Calculated properties

compound; symmetry; case; functional; remark; vacuum work function [eV]
Sn2Cu (001); Pnma; 17.6 Å film; DFT (r2SCAN); -; 4.5
ZnTi5Sb2 (100); I4/mcm; 10.4 Å film; r²SCAN+SOC; -; 4.2
Co2CaSiP (100); I4mm; 5.7 Å film; DFT (r2SCAN); -; 3.9
Sn2Au3Sb (001); C2/c; 9.5 Å film; r²SCAN+D3(BJ)-ATM; -; 4.3
Ru5Zr4Y (110); P4/mmm; 9.2 Å film; HISS; -; 4.1
AuRu4Sc5 (110); P4/mmm; 6.8 Å film; DFT (PBEsol); -; 4.2
MgSrSi (100); Pnma; 3.9 Å film; DFT (r2SCAN); -; 3.1
ScGeBiTe4; -; Cl_Te (next to 3 Bi) in a sheet, 1 in 16; DFT (r2SCAN); doubtful; 5.1